DFT results

Ag2AlTi [Fm-3m] by HSE06 (remark: without LO-TO splitting) => top zone-centre optical mode 231 cm-1
GePTe3 [R-3], -3% biaxial strain in the (0001) plane by PET-OMAD-S+D3(BJ) (machine-learned potential) (remark: without LO-TO splitting) => top zone-centre optical mode 292 cm-1
alpha-Ti [P63/mmc], +2.4% biaxial strain in the (10-10) plane, other dimensions held by HISS (remark: without LO-TO splitting) => top zone-centre optical mode 190 cm-1
CaZn2In [Fm-3m] by WC (remark: without LO-TO splitting) => top zone-centre optical mode 207 cm-1